ωB97M-V//ωB97X-D3(BJ) run on the gas-phase dissociative electron attachment e⁻ + TeF5 → TeF4⁻ + F (remark: not checked against measurements) finished: thermodynamic threshold energy at 0 K = -0.41 eV
HSE06 on r2SCAN+rVV10 geometries run on P21/c monoclinic phase of HfO₂ with Sc dopants at 6.25% of cation sites and charge-neutralizing O vacancies at 1.56% of sites, polar-phase (111) in-plane lattice, ε_∥ = -1%, this phase in its lowest-energy epitaxial orientation, single quasirandom Hf₃₀Sc₂O₆₃ supercell (remark: not checked against measurements; the monoclinic phase is strongly distorted) finished: calculated E_gap (counting any defect levels) = 5.4 eV